{"compound": "hexagonal ScAl3C3", "space_group": "#194", "method": "r²SCAN", "net magnetic moment μ [Bohr magnetons per atom]": 0.00}
{"compound": "Heusler Rh2MnGe(110) surface", "space_group": "#225", "method": "learned potential, on a structure that it relaxed and DFT didn't", "MLIP adsorption energy of C (MLIP-relaxed structure, no DFT relaxation) [eV]": 2.62, "adsorption energy of CH3 predicted by a machine-learned interatomic potential on its own optimized structure, with no DFT optimization [eV]": 0.61, "E_ads(C) − E_ads(CH3) (ML potential energies and geometry, not DFT-relaxed) [eV]": 2.00}
{"compound": "rhombohedral SrCu4As2", "space_group": "#166", "method": "GGA-PBE", "net magnetic moment μ [Bohr magnetons per atom]": 0.00}
{"compound": "trigonal KPt2Ga2", "space_group": "#164", "method": "r²SCAN", "enthalpy of formation [eV/atom]": -0.43}
{"compound": "quartz (silicon(IV) oxide)", "space_group": "#154", "system": "(01-11) surface plane", "method": "r2SCAN+rVV10", "surface energy per unit area [J/m²]": 1.37, "measured": "SiO2 (quartz, P3121): mean surface energy 0.78 J/m² (powder)"}
{"compound": "V2Cu8Sb2H", "space_group": "P4/mmm", "method": "r²SCAN", "net magnetic moment μ [Bohr magnetons per atom]": 0.00}
{"compound": "orthorhombic Ra2CeO4", "space_group": "#55", "method": "r²SCAN", "enthalpy of formation [eV/atom]": -3.11}
{"compound": "orthorhombic DyScS3(101) surface", "space_group": "#62", "method": "r²SCAN", "surface energy per unit area [J/m²]": 0.78}